First-principles data

Crystal & Symmetry & Case & Method & Result \\
\hline
Zn3NiSc2 & R-3m, No. 166 & - & r²SCAN & resistivity times mean free path, ρλ (along c) 11.46 10⁻¹⁶ Ω m² \\
orthorhombic gadolinium scandate & - & uniaxial strain ε = +2% along [100] & PBEsol & net moment 1.40 μB per atom \\
Ag3TiAl4 & P4/mmm & on the lattice of Ag3CoAl4 & r²SCAN & lowest optical phonon at the zone centre (negative if imaginary) 68.23 cm⁻¹ \\
ZnPt2Sc3 & P4/mmm, No. 123 & - & MACE-MPA-0 (machine-learned potential) & volume 18.1 Å³ per atom \\